Computed values

Formula  Case  Method  Remark  ¹³C hyperfine A-tensor eigenvalue closest to zero [MHz]  Principal ¹³C hyperfine coupling constant of intermediate magnitude [MHz]  ¹³C hyperfine tensor eigenvalue with the largest absolute value [MHz]  Core-polarization correction to the ¹³C Fermi-contact hyperfine coupling [MHz]
4H-silicon carbide  Ga-F pair (Ga$_{Si}$–F$_{i}$), 4H polytype, charge -1, spin 1/2, on the hexagonal site of Si, about C1 symmetry, nucleus: C with 3 Si at 1.83 to 1.89 Å, with the most spin  DFT-HSE06  this charge is never the stable one  4.03  4.10  176  -65.6
cubic diamond (carbon)  Li at a substitutional site, charge -1, spin 1, about Cs symmetry, nucleus: C with 3 C at 1.47 to 1.50 Å and 1 Li at 1.71 Å, 2.84 Å from the atom with the most spin  DFT-HSE06  -  17.5  17.8  66.7  -18.7